* the aqueous cleavage of the Si-H bond of Si(OH)-H on an edge of a ten-atom cage cut from silicon and capped with H, as on a (100) face (a cluster model of silicon) by F⁻, 3 further explicit waters, etchant at 1 mol/L, associative path: ωB97M-V/SMD//B3LYP-D4 (remark: this method missed its lab check) electronic energy of the pre-reaction complex with respect to the separated reactants -53.3 kJ mol⁻¹, ΔE_elec of the intermediate (adduct) vs. separated reactants -49.5 kJ mol⁻¹, electronic energy of the second transition state relative to the separated reactants (Si-H breaks and 2 H transfers) 21.9 kJ/mol, E_elec(PC) rel. to isolated reactants -89.2 kJ mol⁻¹
* amorphous In-Ga-Zn-O (In:Ga:Zn = 3:1:1), O atom (bonded to 2 In and 1 Ga at 1.82 to 2.13 Å), quenched, defect-free, sample ID 4: LAK on r2SCAN geometries (remark: such values missed their lab check; a learned potential made the glass) ¹⁷O quadrupole coupling C_Q (eQV_zz/h) 4.87 MHz
* 3C-SiC (space group F-43m), Pt on C's site: DFT-HSE06 (remark: a charge may not be stable) ZPL (h⁺ capture at q = +1) 1.82 eV, E_rel (h⁺ capture at q = +1) 0.39 eV, average vibrational quantum for hole capture by a center of charge +1 56 meV, classical NMP hole-capture barrier (initial charge state +1) 1.31 eV, emission maximum assuming radiative hole capture by a center of charge +1 1.43 eV, 300 K emission peak width (FWHM) for capture of a VBM hole by the +1 charge state 0.39 eV
* β-silicon nitride, Ca_Si, atoms exchanged with reservoirs of the pure elements: r2SCAN with HSE06 band edges (remark: not converged with the cell's size; not checked against measurements) defect formation energy at mid-gap 3.52 eV, favoured charge state with the Fermi energy at the middle of the band gap -2 e
* WF6 adsorbate on the silicon-terminated (112) face of tetragonal-phase WSi2: detailed balance with unit sticking on rev-vdW-DF2 (remark: this method missed its lab check on binding energies) lg(k_des/s⁻¹) at T = 200 °C 5.4, lg(k_des/s⁻¹) at T = 300 °C 7.1, lg(k_des/s⁻¹) at T = 400 °C 8.2
* silicon-rich hydrogenated amorphous silicon nitride (SiN:H) with 13% H (modelled as Si52N56H16), reaction Si-N + NH3 → Si-NH2 + H-N of one molecule with one Si-N bond, at one 1.75 Å bond picked as typical, with the attacked Si bonded to 4 N, and the leaving N to 3 Si at angles of 118° and 127° to the bond: r2SCAN on r2SCAN+rVV10 geometries (remark: not checked against measurements; the glass is a bond-switching model) insertion energy of the intact molecule from the gas phase to a site beside the bond in the empty glass -0.34 eV
* copper (space group Fm-3m), pair of substitutional zirconium (replacing copper) and interstitial hydrogen atoms, separated by 2.07 Å, 4 host atoms adjacent to both, 5 Cu around H, 108-site supercell: DFT-r2SCAN change in relaxation volume upon pair formation 0.6 Å³, maximum host-atom displacement 0.14 Å, q_Bader(Zr) 1.51 e, minimum Zr-Cu distance 2.60 Å, off-centre shift of zirconium relative to its lattice site 0.09 Å, q_Bader(H) -0.36 e
* alpha-alumina (space group R-3c), C_Al, charge +2, spin 1/2, about C1 symmetry, nucleus: Al with 6 O at 1.86 to 2.02 Å, 2.02 Å from the atom with the most spin: DFT-HSE06 (remark: the isotropic part lacks core polarization) isotropic ²⁷Al HFCC -10.7 MHz, axial part b of the aluminum-27 hyperfine interaction (A∥ = A_iso + 2b) 0.92 MHz
* gaseous CH3C(CH2)C(O)OCH2: ωB97M-V//ωB97X-D3(BJ) (remark: not checked against measurements; a structure keeps a stray imaginary mode) adiabatic ionization energy (AIE) 7.03 eV
* otherwise H-passivated (110) surface of Si, band of the bend of SiH bonded to Ge and two Si (2 modes per cell) at the reacting site before the step Si2H6(g) → Si2H5* + H* (at two bonded surface atoms (bare Ge and bare Ge)), 1.3 nm² per periodic cell: DFT-PBEsol intensity-weighted mean harmonic frequency 583 cm-1
* the aqueous equilibrium [Sn(OH)4(H2O)2] ⇌ [Sn(OH)5(H2O)]⁻ + H⁺: PBE0-D3(BJ)/SMD//B3LYP-D4 with 12 explicit outer waters (remark: the same calculation in ωB97M-V/SMD missed its lab check; the method's mean absolute error on like measurements is 2.2 log units) acid dissociation exponent at 25 °C 5.5
* near-interface dangling-bond defect on a C atom bonded to three Si atoms, in SiO2 on the polar (0001)/(000-1) surfaces of 4H-SiC, 0.8 Å into the 4H-SiC from interface 2, the C face, (000-1), of 4H-SiC against SiO2, total charge 0, reaction: C• + H2 → C-H + H: DFT-r2SCAN (remark: one path at one site in one model; the products have a lower arrangement; the same calculation in HSE06 missed its lab check) reverse activation energy 0.10 eV, ΔE = E_final − E_initial 0.06 eV
* elementary step CF3CHCHC(CF3)O* + * → CF3CCHC(CF3)O* + H* on θ-CuAl2(001) with Al termination: optB88-vdW//rev-vdW-DF2 (remark: the same calculation in rev-vdW-DF2 missed its lab check) forward barrier E_a,fwd, referenced to the adsorbed reactant 1.47 eV, apparent activation barrier, referenced to the gas-phase reactant -2.06 eV
* the gas-phase reaction [V(OiPr)4]2 → 2 V(OiPr)4: ωB97M-V//PBE0-D3(BJ) (remark: not checked against measurements; a ground state's spin is unsure) ΔH_diss at 298 K 110.4 kJ mol⁻¹, reaction Gibbs free energy at 298 K and 1 bar 29 kJ mol⁻¹, reaction Gibbs free energy at 500 K and 1 bar -22 kJ mol⁻¹, reaction Gibbs free energy at 700 K and 1 bar -71 kJ mol⁻¹
* hafnium-doped wurtzite Zn0.67Mg0.33O (4.17% of the cation sites) with 4.17% compensating cation vacancies, cell and ions relaxed to zero stress, single Zn28Mg16Hf2O48 SQS cell: r2SCAN+rVV10 (Z*_11 + Z*_22)/2 of O, mean, with axis 3 along c -1.96 e, average Born effective charge of O along the c axis -2.07 e
* Ti2AlC (space group P6_3/mmc), vacancy-mediated Mo diffusion, substituting for Al, as a complex with a vacant Al site: DFT-r2SCAN (remark: not checked against measurements) impurity–vacancy binding energy (positive if attractive) 0.14 eV
* V(100) substrate with a pseudomorphic Os coating: r2SCAN+rVV10 epitaxial strain relative to bcc (100) at the same volume per atom (positive = tensile) -1.8 %
* a free-standing (011) film of 8 cation layers cut from polar orthorhombic (Pca21) ZrO2, polar axis c, with 2 × (OH⁻ added on the positive face and H⁺ added on the negative face) per 38 Å² cell: r2SCAN+rVV10 (remark: not checked against measurements; includes the effect of the field from its faces' net charge) excess stress per surface in the direction of the 5.27 Å cell edge (positive values tensile) -1.56 N/m, surface excess stress per side of the slab, at right angles to the 5.27 Å cell axis (negative if compressive) 3.50 N/m, absolute off-diagonal in-plane component of the excess stress tensor per face, with one axis along the 5.27 Å cell edge 0.18 N/m
* CaHg2 (space group P6/mmm): PBEsol + Boltzmann transport with electron-phonon scattering (remark: the same calculation in r2SCAN missed its lab check on Hall coefficients for a constant mean free path) ordinary R_H at 295 K (H ∥ a, low-field limit, negative if electron-like) 0.874 ×10⁻¹⁰ m³/C, low-field ordinary Hall coefficient R_H at 295 K for B ∥ c 6.61 ×10⁻¹⁰ m³/C, orientationally averaged weak-field ordinary Hall coefficient at 295 K 2.79 ×10⁻¹⁰ m³/C, Hall mobility μ_H limited by electron-phonon scattering (T = 295 K, from orientationally averaged quantities) 11 cm²/(V s)
* gaseous B(allyl)Cl2, name: (allyl)dichloroborane: PBE0-D3(BJ)//ωB97X-D3(BJ) (remark: not checked against measurements) IP_vert 9.61 eV, adiabatic ionization energy (AIE) 9.13 eV, AEA 0.52 eV, vertical electron detachment energy of the anion 2.70 eV
* dissociation of Co(cyclo[C(CHCH3)CHCHCHCH])* into Co* and cyclo[C(CHCH3)CHCHCHCH]* on the Si-terminated CoSi2(111) surface: RPBE//rev-vdW-DF2 (remark: this method puts whole depositions too far uphill) reaction energy for separately adsorbed reactants and products 0.94 eV
* amorphous In-Ga-Zn oxide (In:Ga:Zn = 10:1:1), O atom (bonded to 3 In and 1 Zn at 2.08 to 2.52 Å), defect-free, quenched sample 3: DFT-r2SCAN (remark: such values missed their lab check; a learned potential made the glass) ¹⁷O quadrupole coupling C_Q (eQV_zz/h) -2.58 MHz, asymmetry η_Q of the quadrupole coupling tensor 0.32
* aqueous-phase complexation reaction NbO(OH)3(H2O)2 + C2H5NO2 ⇌ NbO(C2H4NO2)(OH)2(H2O) + 2 H2O, ligand, in any protonation state: glycinate: r2SCAN-D4/SMD//B3LYP-D4 with no outer waters (remark: not checked against measurements, and ωB97M-V/SMD's mean absolute error on binding constants is 8.1 log units) log10 equilibrium constant (25 °C) 5.6
* zinc-blende gallium phosphide (space group F-43m), Ga_i, charge +2, spin 1/2, about Td symmetry, nucleus: P with 4 Ga at 2.34 to 2.37 Å, 5.96 Å from the atom with the most spin, mean of 12 alike: PBEsol on HSE06 geometries N↑ − N↓ in the atom's Voronoi cell 0.010 electrons